Simulation summary

diamond cubic Si, B_Si-In_Si, charge -1, spin 1/2, about C3v symmetry, nucleus: In with 1 B at 2.46 Å and 3 Si at 2.56 Å, part of the defect, 2.46 Å from the atom with the most spin
functional: PBEsol on HSE06 geometries
remark: the isotropic part lacks core polarization
indium-115 isotropic HFC constant: 27.2 MHz
anisotropic ¹¹⁵In hyperfine interaction constant b (A∥ = a + 2b): 55.2 MHz

free pair of neutral yttrium and iridium atoms, lowest electronic state found, unrestricted calculation
functional: scalar-relativistic r2SCAN
net number of unpaired spins at a separation of 0.4 Å: 2
net number of unpaired spins at a separation of 0.45 Å: 2
net number of unpaired spins at a separation of 0.5 Å: 2
net number of unpaired spins at a separation of 0.6 Å: 2
net number of unpaired spins at a separation of 0.7 Å: 2
net number of unpaired spins at a separation of 0.9 Å: 0.00

freestanding Hf0.5Zr0.5O2 membrane with (-111) faces and 6 cation layers, derived from the monoclinic P21/c polymorph, Hf and Zr in alternate planes, bare, doped with 2 Gd for Hf and 1 O vacancy per 44 Å² cell, dopants in the middle layers
functional: one-shot HSE06 on r2SCAN+rVV10 orbitals and geometries
remark: not checked against measurements
energy to dissolve cubic bixbyite Gd2O3 in the host and precipitate monoclinic HfO2: 0.725 eV per Gd

amorphous InGaZnO4 with a low mass density of 4.75 g cm⁻³, O atom (bonded to 2 In and 1 Ga at 1.85 to 2.30 Å), undefected host, quenched structure no. 3
functional: LAK on r2SCAN geometries
remark: such values missed their lab check; a learned potential made the glass
¹⁷O quadrupolar coupling constant C_Q: 4.49 MHz

the gas-phase reaction SiI4 + H2S → SiI3(SH) + HI
functional: PBE0-D3(BJ)
modulus of the imaginary harmonic frequency of the transition structure: 257 cm^-1
S-H distance of the breaking bond at the TS: 1.448 Å
Si-I distance of the breaking bond at the TS: 3.028 Å
I-H distance of the forming bond at the TS: 2.154 Å
Si-S distance of the forming bond at the TS: 2.286 Å

gas-phase dissociative electron attachment e⁻ + SiH2(NHtBu)2 → SiH2(NHtBu)⁻ + NHtBu
functional: B2GP-PLYP-D3(BJ)//ωB97X-D3(BJ)
remark: not checked against measurements
thermodynamic energy threshold E_thr at 0 K: 3.29 eV

bare Mo(110) surface, MoCl5 adsorbed on a full inhibitor layer of diethyl disulfide (bound by Et2S2 → 2 C2H5S*; 2.6 per nm²), supercell area 1.54 nm², p_gas = 10 Pa
functional: transition-state theory on rev-vdW-DF2//r2SCAN+rVV10
remark: not checked against measurements; the adsorbed precursor is ionized, so this holds only at about one per cell; with estimated vibrations
log₁₀ of the equilibrium fractional surface coverage of the undissociated molecule at 400 °C, reactions excluded: -0.1

hydroxylated m-ZrO2(-111) with 4.5 bridging OH/nm², reaction O-H* + MoO2Cl2 → O-MoO2Cl* + HCl at a full inhibitor layer of butylphosphonic acid (bound by BuPO3H2 + OH* → PC4H10O3* + H2O; 4.5 per nm²), less one molecule per cell,, supercell area 1.33 nm², p_gas = 10 Pa
functional: transition-state theory on rev-vdW-DF2//r2SCAN+rVV10
remark: not checked against measurements; from a constrained structure, not a true saddle; the reference layer relaxed to a lower form; with estimated vibrations
Arrhenius activation energy at 400 °C, relative to the adsorbed state: 1.11 eV
log10[k(400 °C)/s⁻¹] for the adsorbed precursor state reacting: 4.9
log10 of the reactive uptake coefficient at 400 °C: -10.4

hydroxylated (-111) face of monoclinic-phase HfO2 bearing 2.3 terminal and 2.3 bridging OH groups per square nanometer, surface Hf atom (bonded to 6 O, and to Cl of the adsorbate; 1.9 Å below the adsorbate-free surface's top heavy atom; one of 2 alike) beside the adsorbed product of the step O-H* + Si2Cl6 → O-Si(SiCl3)Cl2* + HCl (SiCl3 = trichlorosilyl), adsorbed at an areal density of 0.76/nm²
functional: r2SCAN+rVV10
remark: the product may have lower forms
shortest Hf-O bond distance: 2.02 Å
longest Hf-O bond distance: 2.32 Å
Hf(surface)-Cl(adsorbate) bond distance: 2.70 Å

SiClN(CH3)2* dissociation to N(CH3)2* + SiCl* over the Ru/Si-terminated CsCl-type RuSi(110) slab
functional: harmonic transition-state theory on optB88-vdW//rev-vdW-DF2
remark: the same calculation in rev-vdW-DF2 missed its lab check on barriers
log10 of the forward rate constant in s⁻¹ at 200 °C: 2.7
log10 of the forward rate constant in s⁻¹ at 300 °C: 4.6
log10 of the forward rate constant in s⁻¹ at 400 °C: 5.9
log₁₀(k_−1/s⁻¹), reverse step, per site with θ = 1 for each reacting adsorbate, T = 300 °C: 12.2

fluorine incorporated in place of oxygen in an amorphous In-Ga-O network (In-to-Ga ratio of 3 to 1), on a threefold-coordinated O site with In neighbors at 2.14, 2.19 and 2.28 Å in the pristine host
functional: DD-PBE0
remark: a learned potential made the glass; not checked against measurements; one site in one model
Ec − ε(+1/-1): -1.39 eV

alpha-Al2O3, O_i center, charge 0, atom: Al with 7 O at 1.85 to 2.26 Å, 2.3 Å from the defect
functional: r2SCAN meta-GGA
net Bader charge on Al in the ground state: 2.52 e
defect-induced change in the Bader charge on aluminum: 0.01 e

4H-SiC, N_i center
functional: HSE06 hybrid DFT
shortest N–C bond length, q = +2: 1.26 Å
shortest N–C bond length, q = +1: 1.32 Å
shortest N–C bond length, q = 0: 1.38 Å
shortest N–C bond length, q = -1: 1.43 Å

cubic BAs, Zr_B center
functional: r2SCAN meta-GGA
remark: this charge state isn't settled
shortest Zr–As bond length, q = 0: 2.41 Å
Zr off-site displacement, q = 0: 1.27 Å

Ce-doped t-ZrO2 (P42/nmc, 6.25% Ce on cation sites), coherent with the (001) plane of the polar phase at +1% biaxial strain, in its own most stable orientation, one SQS supercell (Zr30Ce2O64)
functional: DFT (PBEsol)
remark: the same calculation in r2SCAN+rVV10 missed its lab check
relative energy with respect to the ferroelectric Pca2_1 film: 28.0 meV per formula unit

short-circuited Cr(110)/wurtzite GaN(0001)/Cr(110) capacitor, 8 cation planes thick, bcc Cr strained to fit the film, single domain
functional: PBEsol on r2SCAN+rVV10 geometries
remark: not checked against measurements; an interface reacted; sensitive to spin; carriers spilled into the film in r2SCAN+rVV10, so barriers and fields reflect a pinned band edge, not the interface
out-of-plane E-field in the film (negative if depolarizing): 7.8 MV/cm